Calculated properties

At the HSE06@PBE level, Sn3GeS4Se4 (space group P3m1) shows a theoretical band gap of 1.12 eV.
At the PBEsol+D3(BJ) level, the (010) surface of Cd2ZnS2Se (space group Imm2) (12.1 Å film) shows a theoretical band gap of 1.47 eV.